First-principles data

Y₃PbC (Pm3̄m, No. 221), (110) plane strained biaxially by -0.8% by LDA -> DOS near EF (about ±0.2 eV) 0.465 states/eV per atom
V₂PdAu (P4/mmm, No. 123) by HSEsol -> DOS near EF (about ±0.2 eV) 0.664 states/eV per atom, average band velocity magnitude at EF 3.929 10⁵ m/s, G_Hill 108.5 GPa, Young's modulus E in the Hill approximation 281.1 GPa, C11 312.6 GPa, C12 231.1 GPa
LaZnSi₂ (P2₁/m, No. 11), uniaxial strain ∥ [100]: +1.5% by r²SCAN -> DOS near EF (about ±0.2 eV) 0.329 states/eV per atom, energy difference ΔE with respect to the unstrained lattice 1.077 meV/atom, tension-positive uniaxial stress 1.227 GPa
Li₄AuCu₃ (Pmm2, No. 25) by MS0 -> DOS near EF (about ±0.2 eV) 0.275 states/eV per atom
Ti₅Rh₃ (Im3̄m, No. 229) by mBEEF -> DOS near EF (about ±0.2 eV) 1.131 states/eV per atom
In3BN2Sb2 (Pm) by HSE06+D3(BJ) -> DOS near EF (about ±0.2 eV) 0.136 states/eV per atom
In₄Sb₃Se (Pmm2, No. 25), constrained to the Sc₄Sb₃Se lattice by GGA-PBEsol -> DOS near EF (about ±0.2 eV) 0.377 states/eV per atom
TaPd₈ (I4/mmm, No. 139) by r²SCAN -> DOS near EF (about ±0.2 eV) 0.697 states/eV per atom